Calculated properties

Q: What does LAK with a full core hole on r2SCAN geometries give for an O atom (neighbours Ga at 1.90 Å (which has 5 O), In at 2.09 Å (6 O), In at 2.10 Å (5 O); 2.55 Å from the defect) at an O vacancy (charge +2; the missing O was bonded to 2 In and 1 Zn; nearest metals Zn at 2.1 Å, In at 2.2 Å, In at 2.4 Å, Ga at 3.1 Å and Ga at 3.4 Å) in amorphous InGaZnO4 (1 eV broadening, energy scale calibrated to ZnO's measured peak) (remark: such values missed their lab check; a learned potential made the glass)?
A: The O K-edge onset energy (σ = 0.25 Mb) is 531.45 eV, the centroid energy of the O K-edge absorption spectrum between 528 and 548 eV is 538.23 eV, the 1st peak energy in O K-XANES (of 3 peaks) is 532.7 eV, the energy position of oxygen K-edge XANES peak 2 of 3 is 537.2 eV and the O K-edge absorption peak energy (3rd of 3 peaks) is 540.0 eV.